DFT results

Formula; Case; Theory; Remark; Result
amorphous phase of In-Ga-Zn-O with 2:1:1 cation stoichiometry; "Ga atom (bonded to 4 O; 2.40 Å from the defect) at an O vacancy holding two H (charge +2; as one H on metal and a hydroxyl; the missing O was bonded to 2 Ga and 1 Zn; nearest metals Ga at 1.8 Å, Ga at 1.9 Å, Zn at 2.1 Å, Ga at 2.5 Å and Ga at 3.7 Å)"; r²SCAN; "such values missed their lab check; a learned potential made the glass"; "C_Q (e²qQ/h) of ⁷¹Ga -11.0 MHz; η (EFG) 0.41"
amorphous In-Ga-Zn oxide (In:Ga:Zn = 1:3:2); "Ga atom (neighbours O at 1.80, 1.87 and 1.92 Å; nearest metal Ga at 2.95 Å; 1.87 Å from the defect) with the most spin in its sphere at an O vacancy (charge +1; the missing O was bonded to 1 In, 1 Ga and 1 Zn; nearest metals Zn at 1.7 Å, Ga at 1.9 Å, In at 2.6 Å, Ga at 3.0 Å and Ga at 3.0 Å)"; HSE06 on r2SCAN geometries; "not checked against measurements; a learned potential made the glass; this method's Ga and In couplings were 30 to 70% too small in two measured radicals; the isotropic part lacks core polarization; this form is never the stable one in HSE06"; "a_iso for ⁶⁹Ga 1736 MHz; ⁶⁹Ga principal hyperfine coupling (smallest in magnitude) 1667 MHz; intermediate-magnitude ⁶⁹Ga A-tensor principal component 1670 MHz; ⁶⁹Ga hyperfine tensor eigenvalue of greatest magnitude 1871 MHz"